Computed values

* FeCr2S4 (C2/m): r2SCAN+U and PBEsol+U strongest infrared line 323 cm-1, strongest infrared line's intensity 601 km/mol, total infrared intensity 2357 km/mol, highest polar longitudinal frequency 383 cm-1
* HfLaSbO<sub>6</sub> (P312): DFT-r2SCAN strongest infrared line 432 cm-1, strongest infrared line's intensity 3070 km/mol, total infrared intensity 7931 km/mol, highest polar longitudinal frequency 683 cm-1
* MoLaO<sub>4</sub> (C2/c): PBEsol+U strongest infrared line 611 cm-1, strongest infrared line's intensity 1830 km/mol, total infrared intensity 7639 km/mol, highest polar longitudinal frequency 795 cm-1
* Mo<sub>2</sub>InScO<sub>8</sub> (P-3m1): r2SCAN+U strongest infrared line 784 cm-1, strongest infrared line's intensity 7552 km/mol, total infrared intensity 12605 km/mol, highest polar longitudinal frequency 969 cm-1
* CaMnTi2O6 (P42mc): r2SCAN+U and HSE06 strongest infrared line 185 cm-1, strongest infrared line's intensity 3572 km/mol, total infrared intensity 16951 km/mol, highest polar longitudinal frequency 793 cm-1
* BaAsF<sub>7</sub> (P-1): DFT-r2SCAN strongest infrared line 675 cm-1, strongest infrared line's intensity 315 km/mol, total infrared intensity 1943 km/mol, highest polar longitudinal frequency 742 cm-1
* La2MgPtO6 (P21/c): DFT-r2SCAN strongest infrared line 402 cm-1, strongest infrared line's intensity 1060 km/mol, total infrared intensity 7452 km/mol, highest polar longitudinal frequency 676 cm-1
* Cu2CdSiSe2S2 (C2): DFT-r2SCAN strongest infrared line 484 cm-1, strongest infrared line's intensity 547 km/mol, total infrared intensity 1966 km/mol, highest polar longitudinal frequency 507 cm-1
* CrSc<sub>2</sub>TeO<sub>8</sub> (Cmmm): r2SCAN and HSE06 strongest infrared line 461 cm-1, strongest infrared line's intensity 3211 km/mol, total infrared intensity 16406 km/mol, highest polar longitudinal frequency 869 cm-1
* orthoenstatite MgSiO<sub>3</sub>: DFT-r2SCAN strongest infrared line 935 cm-1, strongest infrared line's intensity 442 km/mol, total infrared intensity 3406 km/mol, highest polar longitudinal frequency 1152 cm-1
* BaMn3(PO4)3 (Imma): r2SCAN+U and HSE06 strongest infrared line 836 cm-1, strongest infrared line's intensity 4305 km/mol, total infrared intensity 16213 km/mol, highest polar longitudinal frequency 1183 cm-1
* AlAgP<sub>2</sub>S<sub>6</sub> (C2): r2SCAN+rVV10 and r2SCAN strongest infrared line 558 cm-1, strongest infrared line's intensity 524 km/mol, total infrared intensity 3622 km/mol, highest polar longitudinal frequency 584 cm-1
* ferroelectric CsH<sub>2</sub>PO<sub>4</sub>: DFT-r2SCAN strongest infrared line 2622 cm-1, strongest infrared line's intensity 3111 km/mol, total infrared intensity 10737 km/mol, highest polar longitudinal frequency 3044 cm-1
* Ga<sub>2</sub>InF<sub>9</sub> (P321): DFT-r2SCAN strongest infrared line 554 cm-1, strongest infrared line's intensity 947 km/mol, total infrared intensity 3109 km/mol, highest polar longitudinal frequency 655 cm-1
* VNb<sub>6</sub>Rb<sub>2</sub>Cl<sub>18</sub> (R-3): r2SCAN+U and HSE06 strongest infrared line 219 cm-1, strongest infrared line's intensity 1049 km/mol, total infrared intensity 3773 km/mol, highest polar longitudinal frequency 350 cm-1
* orthorhombic-I ZrO<sub>2</sub> (Pbca): DFT-r2SCAN strongest infrared line 362 cm-1, strongest infrared line's intensity 573 km/mol, total infrared intensity 3799 km/mol, highest polar longitudinal frequency 787 cm-1 [observed: ZrO2 (fluorite, Fm-3m): zone-centre LO phonon 680 cm⁻¹]
* CdAg<sub>4</sub>Ge<sub>2</sub>S<sub>7</sub> (Cc): DFT-r2SCAN strongest infrared line 235 cm-1, strongest infrared line's intensity 322 km/mol, total infrared intensity 3389 km/mol, highest polar longitudinal frequency 423 cm-1
* SrRu2O6 (P-31m): PBEsol+U strongest infrared line 484 cm-1, strongest infrared line's intensity 9303 km/mol, total infrared intensity 11602 km/mol, highest polar longitudinal frequency 660 cm-1
* GeF<sub>3</sub> (R-3): DFT-r2SCAN strongest infrared line 526 cm-1, strongest infrared line's intensity 525 km/mol, total infrared intensity 1624 km/mol, highest polar longitudinal frequency 654 cm-1
* V<sub>2</sub>Zn<sub>3</sub>TeO<sub>10</sub> (P2<sub>1</sub>/c): DFT-r2SCAN strongest infrared line 669 cm-1, strongest infrared line's intensity 1574 km/mol, total infrared intensity 13403 km/mol, highest polar longitudinal frequency 1049 cm-1
* WSc<sub>6</sub>O<sub>12</sub> (R-3): DFT-r2SCAN strongest infrared line 464 cm-1, strongest infrared line's intensity 5488 km/mol, total infrared intensity 24850 km/mol, highest polar longitudinal frequency 771 cm-1
* monoclinic NiP<sub>2</sub> (C2/c): DFT-r2SCAN strongest infrared line 407 cm-1, strongest infrared line's intensity 136 km/mol, total infrared intensity 576 km/mol, highest polar longitudinal frequency 424 cm-1
* Gd2WO6 (P212121): r2SCAN and HSE06 strongest infrared line 346 cm-1, strongest infrared line's intensity 1172 km/mol, total infrared intensity 10028 km/mol, highest polar longitudinal frequency 839 cm-1
* W<sub>3</sub>Y<sub>2</sub>Ba<sub>6</sub>O<sub>18</sub> (R-3m): DFT-r2SCAN strongest infrared line 582 cm-1, strongest infrared line's intensity 4454 km/mol, total infrared intensity 32555 km/mol, highest polar longitudinal frequency 848 cm-1
* Ho3ScO6 (R-3): DFT-r2SCAN strongest infrared line 337 cm-1, strongest infrared line's intensity 2638 km/mol, total infrared intensity 8469 km/mol, highest polar longitudinal frequency 647 cm-1
* VHoO<sub>4</sub> (I4<sub>1</sub>/amd): DFT-r2SCAN strongest infrared line 797 cm-1, strongest infrared line's intensity 2804 km/mol, total infrared intensity 5555 km/mol, highest polar longitudinal frequency 972 cm-1
* CrON (C2/m): r2SCAN and PBEsol+U strongest infrared line 468 cm-1, strongest infrared line's intensity 706 km/mol, total infrared intensity 1884 km/mol, highest polar longitudinal frequency 644 cm-1
* CdAs (Pbca): DFT-r2SCAN strongest infrared line 188 cm-1, strongest infrared line's intensity 101 km/mol, total infrared intensity 394 km/mol, highest polar longitudinal frequency 205 cm-1
* Cs2NaGaF6 (R-3m): DFT-r2SCAN strongest infrared line 452 cm-1, strongest infrared line's intensity 450 km/mol, total infrared intensity 1790 km/mol, highest polar longitudinal frequency 513 cm-1
* ZnBaOTe (P6<sub>3</sub>mc): r2SCAN+rVV10 and r2SCAN strongest infrared line 273 cm-1, strongest infrared line's intensity 863 km/mol, total infrared intensity 1717 km/mol, highest polar longitudinal frequency 578 cm-1
* CoSr<sub>2</sub>TeO<sub>6</sub> (P2<sub>1</sub>/c): r2SCAN+U and HSE06 strongest infrared line 636 cm-1, strongest infrared line's intensity 873 km/mol, total infrared intensity 6572 km/mol, highest polar longitudinal frequency 740 cm-1
* SrY2Se4 (Pnma): r2SCAN+rVV10 and r2SCAN strongest infrared line 152 cm-1, strongest infrared line's intensity 605 km/mol, total infrared intensity 2202 km/mol, highest polar longitudinal frequency 258 cm-1